Relaxed structures from a DFT study of amorphous Ru36Ta24N40; melt-quenched

They can include metastable forms, forms that only their symmetry keeps from distorting, and reference structures, such as a clean host or a free molecule. Many lattices were held, and may come from another functional. Learned potentials proposed many of the starting structures, and made any amorphous part.

A cell of the glass (56 N, 50 Ru and 34 Ta atoms), relaxed in PBEsol with its volume free:
140
Lattice="12.0407 0 0 0 12.0407 0 0 0 12.0407" pbc="T T T"
Ta 6.244 8.967 0.098
Ru 10.679 4.739 0.477
Ta 11.23 9.415 0.535
N 2.634 11.231 0.499
Ru 11.854 0.399 0.554
Ru 2.491 1.222 0.663
Ru 1.876 8.568 0.666
Ru 8.199 5.697 0.808
N 7.979 10.011 0.754
N 9.77 7.951 0.879
N 7.072 7.374 1.031
Ru 5.657 4.764 1.087
N 1.535 4.989 1.268
Ta 7.682 3.111 1.393
Ta 9.24 11.434 1.544
Ru 10.387 2.378 1.749
Ru 4.851 2.468 1.693
N 0.265 7.96 1.656
N 5.553 0.602 1.761
N 8.645 1.326 1.76
Ru 6.473 10.858 1.791
Ru 2.93 6.44 1.891
Ru 4.082 9.064 1.86
N 11.302 10.943 1.928
Ru 2.68 3.622 2.072
Ru 5.455 6.96 2.082
Ta 1.414 11.035 2.229
Ru 0.746 1.867 2.325
Ta 10.791 6.832 2.263
Ta 8.346 8.499 2.261
Ru 0.181 4.295 2.501
N 6.421 3.282 3.005
Ru 9.578 4.619 2.953
N 8.694 6.457 2.955
N 5.179 10.328 3.188
Ru 7.072 5.226 3.34
N 9.213 10.208 3.266
Ru 4.552 4.722 3.416
Ta 1.405 7.968 3.394
Ta 4.585 0.193 3.484
N 0.372 0.372 3.582
N 2.827 11.16 3.724
N 10.112 2.827 3.772
Ru 6.163 8.87 3.781
Ru 2.095 5.18 4.133
N 11.515 7.311 4.082
Ta 10.982 10.869 4.098
N 0.586 9.744 4.205
Ru 2.114 0.89 4.376
Ta 4.173 7.131 4.359
N 0.494 3.95 4.543
Ru 3.247 2.929 4.656
N 5.863 0.827 4.813
Ta 11.583 1.905 4.831
N 2.979 8.637 4.85
Ru 8.241 9.352 4.848
Ta 5.84 2.989 4.911
Ru 8.903 6.611 4.91
Ru 11.573 5.543 5.041
N 5.816 7.66 5.387
N 10.674 0.225 5.507
Ta 9.29 3.73 5.475
Ta 2.255 10.517 5.634
N 7.721 2.601 5.668
Ta 11.696 8.317 5.802
N 10.27 9.678 5.76
N 7.876 11.075 5.838
Ru 3.735 5.08 6.135
Ru 2.148 7.198 6.082
Ru 4.289 0.863 6.221
Ru 1.43 3.887 6.332
Ta 6.467 5.908 6.292
Ta 7.21 0.856 6.411
N 8.441 5.348 6.406
N 10.668 2.677 6.547
N 5.494 4.173 6.615
Ta 5.053 9.041 6.637
N 3.933 10.74 6.598
N 0.318 6.465 6.664
Ru 1.875 1.539 6.806
N 1.307 8.99 6.811
Ta 9.637 11.309 6.899
Ru 9.293 8.331 6.981
N 1.425 11.628 7.284
Ru 7.111 10.059 7.361
Ru 11.219 4.404 7.489
N 8.802 0.974 7.63
N 5.759 1.634 7.64
Ta 4.119 2.961 7.721
Ru 4.248 7.04 7.917
Ru 1.267 5.761 8.216
Ru 10.998 6.91 8.181
N 6.705 6.061 8.268
Ta 8.733 5.45 8.414
Ta 9.929 2.396 8.467
Ta 3.225 11.818 8.463
Ta 2.175 8.594 8.57
Ru 5.754 11.965 8.667
N 9.175 7.462 8.843
N 10.211 10.97 8.824
Ta 0.091 11.636 8.776
N 2.63 1.775 8.863
N 8.226 3.451 8.947
Ta 1.09 3.253 9.02
N 11.805 1.589 9.195
N 3.577 9.903 9.274
N 6.976 10.535 9.3
Ru 5.481 9.124 9.427
Ta 8.781 9.486 9.404
N 0.757 9.837 9.442
N 5.031 3.418 9.546
Ta 6.646 2.311 9.6
N 1.687 7.065 9.699
N 4.403 7.408 9.802
Ru 11.198 4.895 10.025
Ta 6.318 6.574 10.097
Ru 0.088 8.21 10.339
N 6.112 0.541 10.547
Ru 1.45 1.1 10.476
N 2.201 4.342 10.505
N 7.289 8.279 10.502
N 10.316 9.152 10.746
N 8.052 5.694 10.808
Ru 11 2.285 10.922
Ru 10.235 11.357 10.889
Ru 8.863 3.856 10.954
Ta 9.631 7.084 10.969
Ta 3.991 3.798 11.166
Ru 3.606 9.912 11.24
Ru 1.112 10.624 11.235
Ru 7.527 11.296 11.23
Ta 1.445 6.085 11.419
N 11.487 6.355 11.417
N 7.24 2.74 11.507
N 5.095 5.526 11.457
Ru 8.841 1.384 11.748
Ru 4.08 7.365 11.783
N 4.174 1.928 11.861
Ta 4.819 0.024 12.003
Ru 1.02 3.453 11.978

A cell of the glass (56 N, 50 Ru and 34 Ta atoms), relaxed in PBEsol with its volume free:
140
Lattice="12.0284 0 0 0 12.0284 0 0 0 12.0284" pbc="T T T"
Ru 9.449 0.652 0.368
N 10.861 3.779 0.422
N 7.675 4.03 0.401
Ru 7.321 9.879 0.357
Ru 4.523 10.586 0.43
N 2.767 1.449 0.503
N 0.592 6.233 0.586
N 7.471 7.138 0.865
N 3.478 7.376 0.99
Ta 2.3 9.089 1.037
Ta 5.5 7.845 1.149
Ru 10.642 5.788 1.176
Ta 3.465 3.254 1.281
N 1.49 3.852 1.324
Ta 6.303 0.453 1.403
N 10.99 1.178 1.423
Ru 2.427 5.641 1.386
Ta 1.659 0.137 1.545
Ru 11.256 11.201 1.464
N 8.18 1.31 1.688
N 5.371 2.304 1.655
Ru 6.088 4.299 1.838
Ru 10.289 8.667 1.793
Ta 11.863 3.099 2.096
N 4.886 11.345 2.308
N 5.561 6.094 2.359
Ru 0.48 7.263 2.354
Ru 8.528 11.421 2.474
N 2.255 10.624 2.596
N 9.372 5.388 2.688
Ta 8.281 6.994 2.716
Ru 6.347 9.923 2.703
N 0.966 1.506 2.961
Ru 0.599 9.598 3.023
Ru 3.091 7.479 3.109
N 3.264 3.343 3.329
Ta 8.234 1.982 3.535
N 10.23 2.633 3.52
N 6.908 3.393 3.487
Ru 4.222 5.196 3.489
Ta 3.934 9.99 3.513
Ta 11.147 0.74 3.586
N 9.512 8.351 3.628
Ru 5.807 7.591 3.808
Ru 10.323 10.187 3.828
Ta 5.008 2.41 3.9
N 0.409 4.102 3.894
Ta 10.52 4.835 4.185
N 7.297 6.48 4.537
Ru 6.747 11.884 4.483
Ta 1.853 2.487 4.597
Ru 7.949 9.519 4.568
Ta 1.536 5.67 4.675
Ru 11.297 7.995 4.738
N 3.377 1.22 4.792
N 5.012 4.006 5.126
Ru 1.82 8.726 5.106
Ru 9.11 11.927 5.108
Ta 6.957 4.621 5.208
N 8.953 4.074 5.347
N 10.154 6.453 5.382
N 3.409 10.295 5.437
Ru 0.182 10.639 5.356
N 5.881 1.358 5.463
Ru 3.925 7.464 5.499
Ru 9.817 2.273 5.564
Ru 5.465 9.579 5.705
N 2.226 4.146 5.88
Ta 4.359 0.069 6.041
Ru 3.9 5.216 6.191
Ru 11.762 0.707 6.268
N 7.196 8.73 6.261
N 1.159 1.954 6.429
Ru 11.763 6.111 6.529
Ru 6.47 6.823 6.463
Ru 10.097 10.008 6.469
Ta 8.989 7.601 6.579
Ru 7.151 1.294 6.95
Ru 2.017 6.99 7.077
N 7.085 4.885 7.224
Ta 7.576 10.574 7.189
N 11.008 4.416 7.309
N 3.686 8.384 7.266
Ru 0.13 8.747 7.253
Ta 2.334 10.153 7.275
Ta 8.987 4.036 7.447
Ta 0.926 3.736 7.461
Ru 9.633 0.509 7.562
N 3.113 0.077 7.775
N 8.586 2.118 8.049
N 9.137 6.237 8.017
N 9.24 9.077 8.011
N 4.087 4.905 8.117
Ru 1.33 1.005 8.266
Ru 11.669 11.129 8.305
N 6.04 2.26 8.386
N 6.239 7.11 8.432
Ru 4.699 9.842 8.449
Ru 5.026 0.628 8.534
Ta 4.233 6.874 8.532
N 11.702 7.413 8.676
N 2.381 3.028 8.767
N 6.624 9.839 8.89
Ta 4.433 3.259 9.241
Ta 7.432 5.714 9.213
Ta 10.736 5.673 9.211
Ru 2.333 5.077 9.274
N 2.743 9.637 9.253
N 0.35 4.505 9.544
Ru 10.814 9 9.502
Ru 7.471 1.408 9.561
N 9.102 4.336 9.598
Ta 1.493 7.984 9.57
Ru 8.46 9.712 9.722
Ta 2.99 11.558 9.897
Ru 9.986 11.918 9.999
N 6.016 4.498 10.084
Ru 6.38 8.162 10.095
N 1.193 0.58 10.226
N 3.052 6.847 10.217
Ta 6.163 11.148 10.478
N 9.158 1.562 10.622
Ru 2.344 2.342 10.723
Ta 0.472 10.643 11.038
N 10.417 6.233 11.191
N 3.98 3.557 11.263
Ru 4.407 1.029 11.421
N 6.481 0.975 11.382
Ta 9.197 3.447 11.351
N 1.249 8.741 11.416
Ta 4.034 5.645 11.489
Ta 8.896 7.59 11.525
Ta 6.067 3.031 11.615
Ta 0.56 4.504 11.559
N 5.56 9.213 11.564
Ru 11.907 1.031 11.668
Ru 6.642 5.75 11.688
Ru 9.866 9.985 11.734
Ru 11.591 7.773 11.813
N 2.506 10.856 11.932

A cell of the glass (56 N, 50 Ru and 34 Ta atoms), relaxed in PBEsol with its volume free:
140
Lattice="12.0189 0 0 0 12.0189 0 0 0 12.0189" pbc="T T T"
Ru 4.337 1.966 0.025
Ta 11.323 0.972 0.17
Ru 8.279 4.118 0.284
N 1.05 11.832 0.398
Ru 7.069 1.797 0.453
Ru 8.469 11.713 0.459
Ru 4.872 6.836 0.551
N 2.913 6.249 0.661
Ru 5.756 11.565 0.663
Ru 1.365 9.901 0.793
Ru 5.908 4.624 1.018
Ru 3.991 9.596 0.979
N 0.292 8.275 1.166
Ta 3.058 0.014 1.387
Ta 10.529 4.729 1.388
N 0.64 4.735 1.482
Ta 10.368 8.588 1.496
Ta 1.84 2.832 1.596
N 9.945 6.655 1.63
Ta 7.818 6.576 1.719
N 9.465 10.476 1.75
Ru 9.332 1.917 1.891
N 11.004 0.692 2.056
Ru 7.569 10.002 2.142
N 8.475 4.73 2.343
N 5.756 6.183 2.34
Ru 4.432 2.988 2.427
Ru 2.46 5.434 2.373
Ru 5.869 8.217 2.466
Ru 7.187 3.222 2.6
Ru 7.182 0.57 2.686
N 3.261 10.38 2.72
N 1.848 1.092 2.759
N 10.721 3.251 2.853
Ru 5.259 10.774 2.996
N 7.881 8.154 3.09
Ta 0.798 7.984 3.19
Ru 0.054 1.726 3.419
N 3.878 4.639 3.391
N 2.731 7.439 3.381
Ta 9.896 11.588 3.379
N 10.814 8.725 3.507
Ta 0.35 4.438 3.615
Ru 1.607 11.244 3.6
N 8.788 1.131 3.856
N 5.787 2.836 3.931
Ta 4.451 6.46 3.964
Ru 5.002 0.983 4.101
Ta 9.377 4.181 4.142
N 0.151 6.371 4.134
Ru 2.58 2.061 4.34
N 5.52 9.191 4.295
N 11.723 11.718 4.347
Ta 3.412 9.205 4.424
N 1.177 9.466 4.531
Ta 9.173 8.119 4.647
N 9.292 6.094 4.766
N 9.096 10.293 4.936
Ru 2.691 4.557 5.025
Ta 7.391 1.989 5.2
N 6.156 6.341 5.193
Ru 11.191 9.887 5.22
N 11.071 4.118 5.33
Ru 4.715 3.284 5.491
Ru 5.432 10.881 5.548
Ru 3.154 11.933 5.844
Ru 0.718 3.108 5.908
N 8.408 3.732 5.874
Ta 11.321 6.141 5.941
N 3.962 7.578 5.873
N 10.854 8.061 6.128
Ta 0.183 0.464 6.17
Ta 7.697 5.801 6.198
Ta 5.92 8.366 6.191
N 7.998 7.874 6.345
Ru 1.691 9.838 6.419
Ru 4.71 5.696 6.529
N 8.203 0.761 6.572
Ta 8.654 10.893 6.743
Ru 5.135 1.104 6.802
N 6.269 2.704 6.833
N 10.814 11.161 6.91
N 6.613 10.191 7.044
Ru 2.807 2.233 7.078
N 1.001 6.196 7.078
N 11.431 2.051 7.221
Ta 9.968 3.49 7.168
N 1.685 11.642 7.153
Ta 2.622 7.386 7.357
Ru 2.322 4.691 7.68
N 10.347 5.363 7.657
Ta 11.255 9.244 7.772
Ru 4.876 3.575 7.959
N 1.21 8.753 8.016
N 5.95 7.53 8.107
Ru 4.921 10.912 8.15
N 9.233 9.539 8.198
Ta 7.4 1.483 8.344
Ta 7.896 8.054 8.442
Ru 6.546 5.608 8.465
N 9.09 2.57 8.703
Ru 2.558 0.274 8.765
Ta 0.734 2.562 8.757
Ta 0.049 5.808 8.875
Ru 2.739 9.65 9.023
N 10.907 7.483 9.062
Ru 9.177 6.173 9.172
N 3.44 7.508 9.208
N 8.244 11.889 9.217
Ru 4.925 1.179 9.39
Ru 4.116 5.525 9.447
Ta 5.157 8.7 9.535
N 0.609 0.839 9.698
N 11.359 10.087 9.704
Ru 3.205 3.134 9.791
Ru 8.292 3.969 9.817
N 11.793 4.02 9.815
N 7.255 9.294 10.023
Ta 9.315 10.297 10.121
Ru 6.559 11.243 10.204
Ta 5.897 3.76 10.484
Ta 0.965 11.024 10.493
Ru 8.803 1.398 10.562
N 0.896 6.491 10.626
Ta 11.664 8.251 10.753
Ru 3.921 11.335 10.765
N 5.937 1.731 10.923
N 1.573 9.092 10.858
Ru 6.932 6.141 11.028
Ta 2.707 7.497 11.121
Ru 1.98 1.371 11.212
N 10.05 11.836 11.189
Ru 10.58 3.351 11.296
Ta 1.054 4.594 11.429
N 4.674 8.506 11.479
N 9.845 8.833 11.493
Ru 9.253 6.897 11.688
N 0.536 2.619 11.984
Ru 3.568 4.495 11.972
Ta 6.651 9.082 11.989
